Within PBEsol, the band of the Si-O stretch of OH bonded to Si (one mode per cell) at the reacting site after the step O-SiMe3* + InMe3 → O-InMe2* + SiMe4 (earlier: SiMe3(NMe2) binds at O-H and loses NMe2 as HNMe2) on α-cristobalite SiO2(101) with 4.9 single silanols per nm² (1.6 nm² cell) (remark: another conformer than in r2SCAN+rVV10; the product may have lower forms) is found to have a mean length of the stretching bonds of 1.638 Å.